First-principles data

DFT-PBEsol run on NaLiTa₂O₆ (Cmmm) finished: electron effective mass = 0.42 m₀
DFT-PBEsol run on Rb₄GeS₄ (P4̄3m), (001)-plane biaxial strain: -1.5% finished: electron effective mass = 0.43 m₀
r²SCAN+D3(BJ) run on CdSSe₄ (Pmn2₁) (remark: doubtful) finished: electron effective mass = 1.13 m₀
DFT-PBE run on CsTlCl₃ (Fm3̄m), (001)-plane biaxial strain: -3% finished: electron effective mass = 0.26 m₀
rev-vdW-DF2 run on In₃Ga₅Se₆S₂ (P3m1), under biaxial strain of +2% in the (0001) plane, other dimensions fixed (remark: doubtful: the gap is so narrow that the bands may be inverted) finished: electron effective mass = 0.08 m₀
DFT-r2SCAN run on Mg₂TiSiO₆ (R3), (101̄0)-plane biaxial strain: +0.8% finished: electron effective mass = 2.40 m₀
PBE+D3(BJ) run on Al₄Te₂SeS (P3m1) finished: electron effective mass = 0.60 m₀
DFT-PBE run on 2H-SiC (P63mc), +2.4% biaxial strain in the (10-10) plane finished: electron effective mass = 0.37 m₀ [lab value: unstrained SiC (phase not stated): electron mass = 0.6 m_e (mean value)]
DFT-r2SCAN run on wurtzite AlN (P63mc), -4.5% uniaxial strain along [11-20] finished: electron effective mass = 0.31 m₀
r²SCAN+rVV10 run on HfSi₂N₄ (R3m), lattice parameters set to GeSi₂N₄ values finished: electron effective mass = 0.47 m₀
revTPSS run on YNbO4 (P-4m2) (remark: doubtful) finished: electron effective mass = 0.59 m₀
DFT-PBEsol run on AlPO₄ (I4̄), -1.2% axial strain in the [110] direction finished: electron effective mass = 0.56 m₀
DFT-PBE run on Pb6SnS7 (R-3m), at 1.5 GPa (remark: doubtful: the gap is so narrow that the bands may be inverted) finished: electron effective mass = 0.13 m₀
WC run on HfTi₂SnO₈ (Imm2) finished: electron effective mass = 0.67 m₀
DFT-PBE run on MgGeO₃ (C2/m), +0.75% axial strain in the [100] direction finished: electron effective mass = 0.34 m₀
PBE+U run on Mn2ZrTiO6 (R3) (remark: doubtful) finished: electron effective mass = 2.65 m₀
LAK run on beta-tridymite SiO2 (P63/mmc) finished: electron effective mass = 0.61 m₀ [lab value: SiO2 (amorphous): electron mass = 0.5 m_e (film, tunnelling effective mass, thermally grown thin oxide, Fowler-Nordheim tunnelling)]
PBE+D3(BJ) run on CuAlI₄, sheet, biaxially strained in plane by +1% finished: electron effective mass = 0.62 m₀
rVV10 run on Lu₂Ge₂O₅ (P3̄m1) finished: electron effective mass = 0.35 m₀
DFT-PBE run on YZnGaO₄ (R3m), (101̄0)-plane biaxial strain: -0.8% finished: electron effective mass = 0.34 m₀
DFT-PBE run on Sr₂OCl₂ (Cmmm), pressurized to 3 GPa finished: electron effective mass = 0.63 m₀
DFT-PBEsol run on Ta₂O₅ (Cmmm), +4.5% [100] uniaxial strain, lateral dimensions fixed (remark: doubtful) finished: electron effective mass = 0.40 m₀
DFT-PBEsol run on K₂TaNbO₆ (R3m), pressurized to 4 GPa finished: electron effective mass = 0.42 m₀
DFT-PBEsol run on macedonite (PbTiO₃) (remark: doubtful: the result may have an error that comes from the set-up or the analysis) finished: electron effective mass = 0.83 m₀
DFT-r2SCAN run on paratellurite (TeO₂), -2.4% axial strain in the [110] direction finished: electron effective mass = 0.88 m₀
DFT (LDA) run on KBiSn₂O₆ (Amm2), -2% axial strain in the [010] direction finished: electron effective mass = 0.29 m₀
optB88-vdW run on Pb₄Sn₂P₂O₁₃ (Imm2), lattice parameters set to Pb₄Sn₂Sb₂O₁₃ values finished: electron effective mass = 0.55 m₀
LAK run on monoclinic CsH₂PO₄ (P2₁/m), (001)-plane biaxial strain: +1.5% finished: electron effective mass = 0.47 m₀
DFT-r2SCAN run on InScAl₂N₄ (P3m1) finished: electron effective mass = 0.29 m₀
DFT (LDA) run on Pb2TiSnO6 (P4/mmm) (remark: doubtful) finished: electron effective mass = 0.70 m₀
DFT (LDA) run on BaSnS₂ (P2₁/c) finished: electron effective mass = 0.35 m₀
DFT-PBE run on Hf₂ZrTiO₈ (C222), (001)-plane biaxial strain: +1.5% finished: electron effective mass = 0.93 m₀